formula & symmetry & system & method & remark & result \\
\hline
TaPt2 & Cmcm & - & r²SCAN, with independent particles & - & Im(ñ) of the film at 365 nm 3.46; index of refraction of the film at 365 nm 4.79 \\
PrFeOS2 & Pbcm & (121) surface & r²SCAN & may be polar & surface energy per unit area 0.77 J m⁻² \\
BiMg$_2$BaSb & Pnma, orthorhombic & (102) surface & r²SCAN & - & surface energy per unit area 0.54 J m⁻² \\
Al$_2$HgSiSb$_4$ & I$\bar{4}$, tetragonal & (211) surface & r²SCAN & may be polar & surface energy per unit area 0.60 J m⁻² \\
V$_2$Ga$_4$O$_9$ & P$\bar{3}$c1, trigonal & - & r²SCAN+U & - & magnetic moment 0.00 μB per atom \\
tetradymite-type Bi2Te2Se & R-3m & temperature: 600, bands: hse06, carriers: holes, doping: 19 & phonons at Γ and the response to a field (r²SCAN+rVV10) & - & static dielectric constant used in AMSET 60.1; effective polar phonon energy 18 meV \\
thorium(IV) phosphide & I$\bar{4}$3d, cubic & temperature: 600, bands: hse06, carriers: electrons, doping: 19 & strained cells' levels (r²SCAN, without spin-orbit coupling) & - & electron deformation potential 4.7 eV \\
RhAl$_5$Te$_3$O$_{18}$ & Cmm2, orthorhombic & - & r²SCAN & - & volumetric mass density 5.67 g/cm³; signed distance to the hull of all other phases (positive above) 5 meV per atom; cohesive energy 5.16 eV per atom \\